DFT results

crystal, symmetry, system, method, remark, result, experiment
tetragonal HfTiZr2O8, I-42m, +3% biaxial strain in the (100) plane, DFT-PBEsol, -, c-axis lattice parameter 10.65 Å; D_calc 6.595 g cm⁻³; mean nearest-neighbor separation 1.978 Å; shortest bond length from Ti to its first coordination sphere 1.855 Å; maximum first-shell Ti–neighbour separation r_max 1.855 Å; out-of-plane strain ε_⊥ for the (100) orientation -1.967 %, -
MgAl, R-3m, -, DFT-PBEsol, doubtful, c-axis lattice parameter 14.62 Å, -
wurtzite MgO, P63mc, -2% biaxial strain in the (10-10) plane, DFT-PBE, -, c-axis lattice parameter 5.011 Å; D_calc 2.815 g cm⁻³; mean nearest-neighbor separation 1.977 Å; shortest bond length from O to its first coordination sphere 1.977 Å; maximum first-shell O–neighbour separation r_max 1.996 Å; out-of-plane strain ε_⊥ for the (10-10) orientation 1.952 %, "unstrained MgO (magnesia, Fm-3m): density = 3.58 g/cm³"
rhombohedral NiCu5Al2, R-3m, -2% biaxial strain in the (11-20) plane, DFT-PBEsol, -, c-axis lattice parameter 19.52 Å; D_calc 7.755 g cm⁻³; mean nearest-neighbor separation 2.420 Å; shortest bond length from Ni to its first coordination sphere 2.439 Å; maximum first-shell Ni–neighbour separation r_max 2.495 Å; out-of-plane strain ε_⊥ for the (11-20) orientation 1.396 %, -